Computed values

Q: What does r²SCAN give for Fe2Zn [C2/m]?
A: The E(lowest non-FM order) − E(FM) is 5 meV per magnetic atom.